wurtzite AlN with Si on 4.17% of the cation sites and C on 4.17% of the anion sites, cell and ions relaxed to zero stress, single Al46Si2C2N46 SQS cell / r²SCAN (remark: the same calculation in r2SCAN+rVV10 missed its lab check) / high-frequency dielectric constant perpendicular to the c axis: 4.27 / out-of-plane optical dielectric constant (parallel to c): 4.47
lutetium-doped wurtzite GaN (41.7% of cation sites), cell and ions relaxed to zero stress, single Ga28Lu20N48 SQS cell / HSE06 (remark: the same calculation in r2SCAN+rVV10 missed its lab check) / high-frequency dielectric constant perpendicular to the c axis: 5.46 / out-of-plane optical dielectric constant (parallel to c): 5.58
wurtzite AlN with Sc on 25% of the cation sites, stress-free, one quasi-random Al36Sc12N48 cell / HSE06 (remark: the same calculation in r2SCAN+rVV10 missed its lab check) / high-frequency dielectric constant perpendicular to the c axis: 4.59 / out-of-plane optical dielectric constant (parallel to c): 4.80
wurtzite-phase ZnO in which sulfur occupies 2.08% of the anion positions, Zn48O47S supercell, zero stress / GGA-PBEsol (remark: the same calculation in r2SCAN+rVV10 missed its lab check) / high-frequency dielectric constant perpendicular to the c axis: 5.31 / out-of-plane optical dielectric constant (parallel to c): 5.37